1. V1 W1(001) surface (Imma), film thickness 8.7 Å: DFT-PBEsol work function 4.89 eV
2. Ti6RuCu5 (Cm), neutral Ru-on-Cu antisite (site 3 of 3), 36-atom cell, from the pure elements: DFT-PBEsol formation energy E_f -0.02 eV
3. Hg2 S5 Se3 Zn6 (R3m): optPBE-vdW calculated HOMO-LUMO gap 0.017 eV
4. Al1 Pd1 Pt2 Ti3 Zn2(010) surface (Amm2), film thickness 19.3 Å: DFT-r2SCAN E_surf 2.26 J/m²
5. O6 Sc1 Ta1 Ti1(100) surface (P42nm), film thickness 4.7 Å: DFT-PBEsol VBM depth below vacuum 7.90 eV
6. Mo1 S6 Te2 W2 Zr1 (Imm2): r²SCAN+D3(BJ) electronic DOS in a window of about ±0.4 eV centered on the Fermi energy 0.404 states/eV per atom, mixing enthalpy with respect to Imm2 W3ZrS6Te2 and Imm2 Mo3ZrS6Te2 12.73 meV/atom
7. Sr3TiAl2O9 (P-3m1), neutral Sr vacancy (site 2 of 2), 45-atom cell: DFT-r2SCAN average outward breathing displacement of the defect's nearest neighbours 0.055 Å, displacement d_max of the most displaced host atom 0.098 Å
8. Hg1 Mg2 Te5 Zn2(100) surface (Imm2), film thickness 8.9 Å: SOGGA E_vac − E_CBM 3.64 eV
9. Ba2AuO2I (R-3m): sX-LDA calculated energy gap 3.49 eV
10. Ca2 Ir3 Rh1 Sn4 (P-4m2), neutral vacancy on the Ir sublattice (4-fold site), 30 atoms per supercell, pure elements as reference: DFT-HSE06 (remark: doubtful: it includes the strain energy of another functional's geometry) formation energy E_f 0.92 eV
11. Cd1 Sb2 Si1, (110) slab, around 9 Å in thickness, indices relative to the ordered structure's axes: SG4 E_vac − E_CBM 4.31 eV
12. Cu7 Fe1 In2 Mg2 (Cmm2), near configuration: DFT-r2SCAN minimum Fe–Fe separation 2.408 Å
13. Co4 Ge6 Si1 Sn1 (Cm): TASK electronic DOS in a window of about ±0.4 eV centered on the Fermi energy 0.393 states/eV per atom
14. Al1 N4 Sc1 Y2 (I-4), neutral Sc antisite on the Al site, 40 atoms per supercell, pure elements as reference: DFT-HSE06 (remark: doubtful: it includes the strain energy of another functional's geometry) formation energy E_f -1.16 eV
15. Cu1 Nb6 Ni1(100) surface (I4/mmm), film thickness 11.6 Å: DFT-HSE06 electronic DOS in a window of about ±0.2 eV centered on the Fermi energy 0.809 states/eV per atom
16. Co1 Ir1 Ti6 (I4/mmm): PET-OMat-S (machine-learned potential) G_VRH 57.48 GPa, Hill-averaged Young's modulus 151.3 GPa, C11 201.4 GPa, C12 105.3 GPa, C13 109.5 GPa, C33 184.3 GPa